First-principles data

When tetragonal LaPt2Ge2 is calculated with r²SCAN, the energy of formation is -1.05 eV per atom.
We ran GGA-PBEsol on Ca3In2O5Se in P4/mmm, No. 123 and found that its energy of formation is -2.04 eV per atom.
We ran vdW-DF-cx on La2PtNi3 in R-3m, No. 166 and found that its energy of formation is -0.57 eV per atom.
We ran r²SCAN on CoPtNiSi3 in Pmm2, No. 25 and found that its energy of formation is -0.31 eV per atom.
When Ga3AlN3P in Pm, No. 6 is calculated with HSE (remark: doubtful: it includes the strain energy of another functional's geometry), the energy of formation is -0.57 eV per atom.
When Sn3Cd3STe5 in Cm is calculated with GGA-PBEsol, the energy of formation is -0.29 eV per atom.
When In4Al2Sb3As3 in P3m1, No. 156 is calculated with rSCAN (remark: doubtful: it includes the strain energy of another functional's geometry), the energy of formation is -0.31 eV per atom.
When Mo2SnB in R3m, No. 160 is calculated with r²SCAN, the energy of formation is -0.09 eV per atom.
We ran SevenNet-l3i5+D3(BJ) (machine-learned potential) on Sr2AgO2I in R-3m, No. 166 and found that its energy of formation is -1.99 eV per atom.
We ran SevenNet-0 (machine-learned potential) on WIr2Co in Ama2, No. 40 and found that its energy of formation is -0.26 eV per atom.
When Zr6AgSn in Pm-3, No. 200 is calculated with AM05, the energy of formation is -0.26 eV per atom.
When Ba2AgAu4Sb3 in P-4m2, No. 115 is calculated with PET-OMat-S (machine-learned potential), the energy of formation is -0.58 eV per atom.
We ran RPA@r2SCAN on MoAg in Pm-3m, No. 221 and found that its energy of formation is 0.94 eV per atom.
When C14H18Ag2Cl4N2 in C2/m, No. 12 is calculated with rVV10, the energy of formation is -0.21 eV per atom.
We ran GGA-PBEsol on KAgZn2F6 in P4/mmm, No. 123 and found that its energy of formation is -2.12 eV per atom.
We ran DFT-LDA on Zr2W3Cr in R-3m, No. 166 (remark: doubtful: it includes the strain energy of another functional's geometry) and found that its energy of formation is -0.07 eV per atom.
We ran r²SCAN on Mo2Rh3 in I4/mmm, No. 139 (remark: doubtful: it includes the strain energy of another functional's geometry) and found that its energy of formation is 0.07 eV per atom.
We ran r²SCAN on MgSc3O in Pm-3m, No. 221 and found that its energy of formation is -1.35 eV per atom.
When Ir2Co8Ni in C2/m is calculated with GGA-PBEsol, the energy of formation is 0.05 eV per atom.
When Au2AgSn4 in R-3m is calculated with MS-PBEl (remark: doubtful: it includes the strain energy of another functional's geometry), the energy of formation is -0.18 eV per atom.
We ran HSE06+D3(BJ) on ZrSn3S8 in P3m1, No. 156 (remark: doubtful: it includes the strain energy of another functional's geometry) and found that its energy of formation is -0.90 eV per atom.
When Sc2Ir2Al in Immm, No. 71 is calculated with GGA-PBEsol, the energy of formation is -0.92 eV per atom.
We ran PET-OMat-S (machine-learned potential) on Li3AgI4 in Amm2 and found that its energy of formation is -1.10 eV per atom.
We ran GGA-PBEsol on LaAuSb in P63/mmc and found that its energy of formation is -1.00 eV per atom.
We ran PET-OMat-S (machine-learned potential) on Li5Ir6Al in Immm, No. 71 and found that its energy of formation is -0.07 eV per atom.
When Pb5ZnSe5Te in P3, No. 143 is calculated with GGA-PBEsol, the energy of formation is -0.36 eV per atom.
We ran rVV10+SOC on BaSn2 in P6/mmm, No. 191 and found that its energy of formation is -0.54 eV per atom.
When In3B2Sb5 in C2/m, No. 12 is calculated with GGA-PBEsol, the energy of formation is 0.39 eV per atom.
When NbMo2CrN4 in P3m1, No. 156 is calculated with DFT-LDA (remark: doubtful: it includes the strain energy of another functional's geometry), the energy of formation is -0.96 eV per atom.
When LaAg5 in F-43m, No. 216 is calculated with r²SCAN, the energy of formation is -0.19 eV per atom.
We ran MACE-MPA-0 (machine-learned potential) on SrPdCuGe2 in I-4m2, No. 119 and found that its energy of formation is -0.54 eV per atom.
When TaSi6CGe6 in Cm, No. 8 is calculated with r²SCAN, the energy of formation is 0.33 eV per atom.